DFT results

Calculations on Cd substituting for Ga in Sc3GaCN (P-3m1) (1 in 6) with r²SCAN yield a unit cell dimension a of 3.253 Å and an average distance from the dopant site to its 12 nearest neighbors of 3.202 Å.
Calculations on Y5Sc3As8 (R-3m) with r²SCAN yield a unit cell dimension a of 8.068 Å and a c-axis length of 19.74 Å.
With HSE, we obtain for a substitutional Pb impurity at the Tl site (Pb<sub>Tl</sub>) in RbTlI<sub>2</sub> (#160) (1 in 7) a unit cell dimension a of 5.107 Å, a c-axis length of 25.71 Å, an average distance from the dopant site to its 6 nearest neighbors of 3.535 Å and a relative change in mean atomic volume of 0.169 %.
Calculations on a substitutional Sb impurity at the Sn site (Sb<sub>Sn</sub>) in Zr<sub>6</sub>AuSn (#200) (1 in 4) with r²SCAN yield a unit cell dimension a of 5.562 Å, an average distance from the dopant site to its 12 nearest neighbors of 3.120 Å and a relative change in mean atomic volume of -0.026 %.
Calculations on TiNbNi<sub>2</sub>Si<sub>4</sub> (#99) with r²SCAN yield a unit cell dimension a of 3.562 Å, a c-axis length of 8.509 Å, a density of 5.700 g/cm3, a mean nearest-neighbour distance of 2.439 Å and an average distance from Ti to its 12 nearest neighbors of 2.708 Å.
Calculations on WPt2Ge3 (Pmc21) with r²SCAN yield a unit cell dimension a of 3.627 Å, a length of lattice vector b of 9.375 Å, a c-axis length of 5.626 Å, a density of 13.75 g/cm3, a mean nearest-neighbour distance of 2.504 Å and a shortest nearest-neighbor distance of 2.469 Å.
With r²SCAN, we obtain for TaNbCAs (#187) a unit cell dimension a of 3.341 Å and a c-axis length of 11.83 Å.
Calculations on Zn substituting for Ag in Co2AgAl (P-6m2) (1 in 9) with GGA-PBEsol yield a unit cell dimension a of 2.662 Å, a c-axis length of 8.172 Å, an average distance from the dopant site to its 12 nearest neighbors of 2.655 Å and a relative change in mean atomic volume of -1.088 %.
Calculations on FrPbF<sub>3</sub> (#221) with r²SCAN yield a unit cell dimension a of 4.854 Å.
With r²SCAN, we obtain for Co substituting for Mn in MnRu2Sb (Fm-3m) (1 in 8) a unit cell dimension a of 6.196 Å, an average distance from the dopant site to its 8 nearest neighbors of 2.671 Å and a relative change in mean atomic volume of -0.456 %.
With r²SCAN, we obtain for YSc<sub>2</sub>InN<sub>4</sub> (#65) a unit cell dimension a of 6.509 Å, a length of lattice vector b of 9.366 Å and a c-axis length of 3.295 Å.
With r²SCAN, we obtain for Ni substituting for Al in Fe3Al (Fm-3m) (1 in 8) a unit cell dimension a of 5.781 Å, an average distance from the dopant site to its 8 nearest neighbors of 2.429 Å and a relative change in mean atomic volume of -0.083 %.
With r²SCAN, we obtain for a substitutional Al impurity at the Ga site (Al<sub>Ga</sub>) in BaPd<sub>3</sub>Ga<sub>2</sub> (#191) (1 in 12) a unit cell dimension a of 5.814 Å, a c-axis length of 3.946 Å, an average distance from the dopant site to its 6 nearest neighbors of 2.580 Å and a relative change in mean atomic volume of 0.029 %.
Calculations on a substitutional Tl impurity at the Hg site (Tl<sub>Hg</sub>) (site 1 of 3) in Cd<sub>2</sub>Hg<sub>5</sub>Te<sub>7</sub> (#119) (1 in 10) with r²SCAN yield a unit cell dimension a of 4.676 Å, a c-axis length of 46.16 Å, an average distance from the dopant site to its 4 nearest neighbors of 3.012 Å and a relative change in mean atomic volume of 1.652 %.
Calculations on a substitutional Sb impurity at the Si site (Sb<sub>Si</sub>) (site 2 of 4) in Mo<sub>3</sub>Si<sub>4</sub>C<sub>7</sub> (#160) (25% Sb) with r²SCAN yield a unit cell dimension a of 3.156 Å, a c-axis length of 59.29 Å, an average distance from the dopant site to its 4 nearest neighbors of 2.186 Å and a relative change in mean atomic volume of 7.106 %.
Calculations on a substitutional Au impurity at the Ag site (Au<sub>Ag</sub>) (next to 8 Ag and 4 Zn) in Ag<sub>4</sub>Zn (#12) (1 in 28) with r²SCAN yield a unit cell dimension a of 4.848 Å, a length of lattice vector b of 14.73 Å, a c-axis length of 2.912 Å, an average distance from the dopant site to its 12 nearest neighbors of 2.861 Å and a relative change in mean atomic volume of 0.028 %.
With r²SCAN, we obtain for a substitutional As impurity at the Ge site (As<sub>Ge</sub>) (site 3 of 3) in ordered RhGe<sub>0.75</sub>Si<sub>0.25</sub> (#6) (1 in 12) a unit cell dimension a of 5.615 Å, a length of lattice vector b of 3.296 Å, a c-axis length of 6.390 Å, an average distance from the dopant site to its 8 nearest neighbors of 2.605 Å and a relative change in mean atomic volume of 0.453 %.
Calculations on a substitutional La impurity at the vanadium site (La<sub>V</sub>) in scheelite-type yttrium vanadate (1 in 4) with GGA-PBEsol yield a unit cell dimension a of 5.229 Å, a c-axis length of 11.13 Å, an average distance from the dopant site to its 4 nearest neighbors of 2.282 Å and a relative change in mean atomic volume of 9.041 %.
With r²SCAN, we obtain for a substitutional Si impurity at the Te site (Si<sub>Te</sub>) in beryllium telluride (#216) (1 in 27) a unit cell dimension a of 5.642 Å, an average distance from the dopant site to its 4 nearest neighbors of 2.336 Å and a relative change in mean atomic volume of -0.852 %.
With r²SCAN, we obtain for a substitutional Bi impurity at the Se site (Bi<sub>Se</sub>) (next to 3 Cu and 1 Mn) in Cu<sub>6</sub>MnWSe<sub>8</sub> (#115) (1 in 16) a unit cell dimension a of 7.935 Å, a c-axis length of 5.607 Å, an average distance from the dopant site to its 4 nearest neighbors of 2.698 Å and a relative change in mean atomic volume of 1.157 %.
With r²SCAN, we obtain for Bi substituting for Ta in Ba3Ta4O12 (Im-3m) (1 in 8) a unit cell dimension a of 8.213 Å, an average distance from the dopant site to its 6 nearest neighbors of 2.243 Å and a relative change in mean atomic volume of 4.644 %.
Calculations on HfSnSe<sub>4</sub> (#164) with r2SCAN+D3(BJ) yield a unit cell dimension a of 3.787 Å and a c-axis length of 12.43 Å.
Calculations on a substitutional Al impurity at the Ge site (Al<sub>Ge</sub>) (site 2 of 3) in LaPtGe<sub>3</sub> (#10) (16.7% Al) with r²SCAN yield a unit cell dimension a of 4.303 Å, a length of lattice vector b of 4.302 Å, a c-axis length of 11.57 Å, an average distance from the dopant site to its 5 nearest neighbors of 2.663 Å and a relative change in mean atomic volume of 0.202 %.
Calculations on Sc3Zr5N8 (R-3m) with r²SCAN yield a unit cell dimension a of 6.435 Å and a c-axis length of 15.78 Å.